Simulation summary

| Formula | Space group | System | Method | Integrated spin magnetization in the atom's Voronoi volume [electrons] |
|---|---|---|---|---|
| monoclinic HfO2 | P21/c | La on Hf's site next to W on Hf's site, charge +2, spin 1/2, about C1 symmetry, nucleus: Hf with 7 O at 2.01 to 2.56 Å, 2.56 Å from the atom with the most spin | DD-PBE0 on HSE06 geometries | -0.013 |
| 4H-silicon carbide | - | Mg_Si–O_C, 4H polytype, charge +1, spin 1/2, on the hexagonal site of C and the quasi-cubic site of Si, about C1 symmetry, nucleus: Si with 4 C at 1.85 to 1.89 Å, 1.85 Å from the atom with the most spin, the higher in isotropic coupling's size of 2 such | r²SCAN on HSE06 geometries | 0.002 |